First-principles data

diamond cubic Si in Fd-3m, Pt on Si's site next to interstitial Li, charge 0, spin 1/2, about C1 symmetry, nucleus: Pt with 4 Si at 2.34 to 2.36 Å and 1 Li at 2.50 Å, part of the defect and with the most spin by PBEsol on HSE06 geometries (remark: transition-metal guests' couplings missed their lab check; the ground state is unsure; much of the isotropic part may be the PAW potential's error; the orbital term is left out, and may be large) => isotropic ¹⁹⁵Pt hyperfine coupling constant A_iso -98.8 MHz